Calculated properties

Bi2O2Se [I4/mmm, tetragonal], under 1.5 GPa by MACE-MPA-0 (machine-learned potential) → lowest zone-center optical phonon frequency (negative if imaginary) 43.30 cm^-1